Crystal & Symmetry & System & Functional & Result \\
\hline
Fe$_5$Pd$_2$PtNi$_2$ & #99 & lattice parameters set to Fe$_5$Co$_2$PtNi$_2$ values & rSCAN & DOS near E$_F$ (about ±0.2 eV) 0.873 states/eV per atom; DOS spin polarization near E$_F$ -73.07 %; highest spin magnetic moment among all atomic sites 3.175 μB \\
ZrNb$_5$ & #10 & - & AM05 & DOS near E$_F$ (about ±0.2 eV) 1.499 states/eV per atom \\
WMo2Al & Ama2 & +2.4% uniaxial strain along [001], other dimensions held & LDA & DOS near E$_F$ (about ±0.2 eV) 0.457 states/eV per atom \\
Ag6InSn & P4/mmm & -1% uniaxial strain along [001] & PBEsol & DOS near E$_F$ (about ±0.2 eV) 0.304 states/eV per atom; strain energy per atom 0.218 meV per atom; uniaxial stress (+ tensile, − compressive) -0.432 GPa \\